DFT results

crystal & case & method & remark & Cu 2p3/2 core-level binding energy relative to E$_{F}$ (calibrated against one experimental peak) [eV] & Cu 2p3/2 relative binding energy (substrate line set to zero) [eV] \\
\hline
Cu(111) (clean surface) & surface Cu atom (bonded to 9 Cu, and to O of the adsorbate; 0.1 Å above the adsorbate-free surface's top heavy atom; one of 2 alike) beside intact adsorbed SiMe(OMe)3, coverage 1.14 per nm² & RPBE ΔSCF on r2SCAN+rVV10 geometries & its lab check passed, but had no case like this & 932.47 & -0.35 \\